CdPa2NpO8 (I-4m2) | r²SCAN | electron density-of-states effective mass: 7.2 m_0 | effective density of states for electrons at T = 300 K: 4.9e+20 cm⁻³ | spacing of the two lowest conduction bands in the spin channel of the CBM: 0.04 eV | hole mass: 19 m_0 | hole DOS effective mass: 14 m_0 | valence band effective density of states Nv at 300 K: 1.3e+21 cm⁻³
monoclinic CrK₃Br₆ (P2₁/c) | r2SCAN+U+rVV10 | electron density-of-states effective mass: 5.1 m_0 | effective density of states for electrons at T = 300 K: 2.9e+20 cm⁻³ | spacing of the two lowest conduction bands in the spin channel of the CBM: 0.00 eV | opposite-spin CB edge relative to the overall CB minimum: 1.55 eV | hole mass: 11 m_0 | hole DOS effective mass: 13 m_0
SrPdPtO6 (P312) | r²SCAN | electron density-of-states effective mass: 6.9 m_0 | effective density of states for electrons at T = 300 K: 4.5e+20 cm⁻³ | spacing of the two lowest conduction bands in the spin channel of the CBM: 0.00 eV | hole mass: 7.4 m_0 | hole DOS effective mass: 10 m_0 | valence band effective density of states Nv at 300 K: 8.2e+20 cm⁻³
trigonal Ru₂CoBa₃O₉ (P3̄m1) | r2SCAN+U | electron density-of-states effective mass: 13 m_0 | effective density of states for electrons at T = 300 K: 1.1e+21 cm⁻³ | spacing of the two lowest conduction bands in the spin channel of the CBM: 0.07 eV | hole mass: 5.3 m_0 | hole DOS effective mass: 9.6 m_0 | valence band effective density of states Nv at 300 K: 7.5e+20 cm⁻³
SrZnPoO5 (C2/c) | r²SCAN | electron density-of-states effective mass: 0.37 m_0 | effective density of states for electrons at T = 300 K: 5.6e+18 cm⁻³ | energy distance from the lowest conduction band to the next: 1.81 eV | hole mass: 2.7 m_0 | hole DOS effective mass: 7.1 m_0 | valence band effective density of states Nv at 300 K: 4.8e+20 cm⁻³
cubic InNaCs₂H₆ (Fm3̄m) | r²SCAN | electron density-of-states effective mass: 0.36 m_0 | effective density of states for electrons at T = 300 K: 5.5e+18 cm⁻³ | energy distance from the lowest conduction band to the next: 3.86 eV | hole mass: 1.1 m_0 | hole DOS effective mass: 2.2 m_0 | valence band effective density of states Nv at 300 K: 8e+19 cm⁻³
rhombohedral TcSnF₆ (R3̄) | r²SCAN | electron density-of-states effective mass: 22 m_0 | effective density of states for electrons at T = 300 K: 2.5e+21 cm⁻³ | spacing of the two lowest conduction bands in the spin channel of the CBM: 0.00 eV | hole mass: 2.6 m_0 | hole DOS effective mass: 4.7 m_0 | valence band effective density of states Nv at 300 K: 2.6e+20 cm⁻³
triclinic C₆H₆O₃ (P1̄) | r2SCAN+rVV10 | electron density-of-states effective mass: 6.4 m_0 | effective density of states for electrons at T = 300 K: 4e+20 cm⁻³ | energy distance from the lowest conduction band to the next: 0.00 eV | hole mass: 2.8 m_0 | hole DOS effective mass: 5.4 m_0 | valence band effective density of states Nv at 300 K: 3.2e+20 cm⁻³
trigonal KSeO₃F (P3̄m1) | r²SCAN | electron density-of-states effective mass: 0.79 m_0 | effective density of states for electrons at T = 300 K: 1.7e+19 cm⁻³ | energy distance from the lowest conduction band to the next: 0.74 eV | hole mass: 5.1 m_0 | hole DOS effective mass: 8.0 m_0 | valence band effective density of states Nv at 300 K: 5.6e+20 cm⁻³
tetragonal PdFeTeO₆ (P4₂nm) | r2SCAN+U | electron density-of-states effective mass: 3.1 m_0 | effective density of states for electrons at T = 300 K: 1.4e+20 cm⁻³ | spacing of the two lowest conduction bands in the spin channel of the CBM: 0.13 eV | opposite-spin CB edge relative to the overall CB minimum: 0.18 eV | hole mass: 2.9 m_0 | hole DOS effective mass: 5.5 m_0
rhombohedral K₂HfB₂O₆ (R3̄m) | r²SCAN | electron density-of-states effective mass: 0.90 m_0 | effective density of states for electrons at T = 300 K: 2.1e+19 cm⁻³ | energy distance from the lowest conduction band to the next: 0.72 eV | hole mass: 1.8 m_0 | hole DOS effective mass: 2.9 m_0 | valence band effective density of states Nv at 300 K: 1.2e+20 cm⁻³
C12H8Br2O (Ccc2) | r2SCAN+rVV10 | electron density-of-states effective mass: 2.8 m_0 | effective density of states for electrons at T = 300 K: 1.2e+20 cm⁻³ | energy distance from the lowest conduction band to the next: 0.42 eV | hole mass: 3.1 m_0 | hole DOS effective mass: 6.9 m_0 | valence band effective density of states Nv at 300 K: 4.5e+20 cm⁻³
orthorhombic W₃Y₂O₁₂ | r²SCAN | electron density-of-states effective mass: 3.1 m_0 | effective density of states for electrons at T = 300 K: 1.4e+20 cm⁻³ | energy distance from the lowest conduction band to the next: 0.00 eV | hole mass: 11 m_0 | hole DOS effective mass: 11 m_0 | valence band effective density of states Nv at 300 K: 8.7e+20 cm⁻³
monoclinic WTlKS₄ (P2₁/m) | r2SCAN+rVV10 | electron density-of-states effective mass: 1.7 m_0 | effective density of states for electrons at T = 300 K: 5.4e+19 cm⁻³ | energy distance from the lowest conduction band to the next: 0.17 eV | hole mass: 1.3 m_0 | hole DOS effective mass: 2.4 m_0 | valence band effective density of states Nv at 300 K: 9.1e+19 cm⁻³
orthorhombic VBaN₂ (Cmce) | r²SCAN | electron density-of-states effective mass: 7.8 m_0 | effective density of states for electrons at T = 300 K: 5.5e+20 cm⁻³ | energy distance from the lowest conduction band to the next: 0.00 eV | hole mass: 1.8 m_0 | hole DOS effective mass: 1.6 m_0 | valence band effective density of states Nv at 300 K: 5.1e+19 cm⁻³
trigonal Al₃Sr₃Ge₂SbO₁₄ (P321) | r²SCAN | electron density-of-states effective mass: 0.44 m_0 | effective density of states for electrons at T = 300 K: 7.4e+18 cm⁻³ | energy distance from the lowest conduction band to the next: 2.15 eV | hole mass: 5.7 m_0 | hole DOS effective mass: 8.9 m_0 | valence band effective density of states Nv at 300 K: 6.6e+20 cm⁻³
orthorhombic CaSr₃Sb₂S (Immm) | r2SCAN+rVV10 | electron density-of-states effective mass: 0.37 m_0 | effective density of states for electrons at T = 300 K: 5.7e+18 cm⁻³ | energy distance from the lowest conduction band to the next: 0.21 eV | hole mass: 0.56 m_0 | hole DOS effective mass: 0.85 m_0 | valence band effective density of states Nv at 300 K: 2e+19 cm⁻³
cubic Pu₃MnTl₄O₁₂ (Im3̄m) | r²SCAN | electron density-of-states effective mass: 7.3 m_0 | effective density of states for electrons at T = 300 K: 5e+20 cm⁻³ | spacing of the two lowest conduction bands in the spin channel of the CBM: 0.00 eV | opposite-spin CB edge relative to the overall CB minimum: 1.17 eV | hole mass: 1.4 m_0 | hole DOS effective mass: 1.3 m_0
orthorhombic NbScO₄ (Pnc2) | r²SCAN | electron density-of-states effective mass: 4.0 m_0 | effective density of states for electrons at T = 300 K: 2e+20 cm⁻³ | energy distance from the lowest conduction band to the next: 0.06 eV | hole mass: 5.5 m_0 | hole DOS effective mass: 8.5 m_0 | valence band effective density of states Nv at 300 K: 6.2e+20 cm⁻³
LaAgTeSe (R-3m) | r2SCAN+rVV10 | electron density-of-states effective mass: 0.75 m_0 | effective density of states for electrons at T = 300 K: 1.6e+19 cm⁻³ | energy distance from the lowest conduction band to the next: 0.53 eV | hole mass: 1.1 m_0 | hole DOS effective mass: 3.0 m_0 | valence band effective density of states Nv at 300 K: 1.3e+20 cm⁻³
tetragonal Pd₂La₂O₅ (P4₂/m) | r²SCAN | electron density-of-states effective mass: 1.4 m_0 | effective density of states for electrons at T = 300 K: 4.3e+19 cm⁻³ | energy distance from the lowest conduction band to the next: 0.99 eV | hole mass: 4.7 m_0 | hole DOS effective mass: 8.7 m_0 | valence band effective density of states Nv at 300 K: 6.4e+20 cm⁻³
CaTcO4Br (C2/m) | r²SCAN | electron density-of-states effective mass: 4.8 m_0 | effective density of states for electrons at T = 300 K: 2.6e+20 cm⁻³ | energy distance from the lowest conduction band to the next: 0.02 eV | hole mass: 10 m_0 | hole DOS effective mass: 9.9 m_0 | valence band effective density of states Nv at 300 K: 7.9e+20 cm⁻³
rhombohedral InSc₃Li₄S₈ (R3̄m) | r²SCAN | electron density-of-states effective mass: 0.63 m_0 | effective density of states for electrons at T = 300 K: 1.2e+19 cm⁻³ | energy distance from the lowest conduction band to the next: 0.39 eV | hole mass: 0.94 m_0 | hole DOS effective mass: 3.5 m_0 | valence band effective density of states Nv at 300 K: 1.6e+20 cm⁻³
Na2SrF4 (I41/amd) | r²SCAN | electron density-of-states effective mass: 0.57 m_0 | effective density of states for electrons at T = 300 K: 1.1e+19 cm⁻³ | energy distance from the lowest conduction band to the next: 2.51 eV | hole mass: 3.0 m_0 | hole DOS effective mass: 15 m_0 | valence band effective density of states Nv at 300 K: 1.5e+21 cm⁻³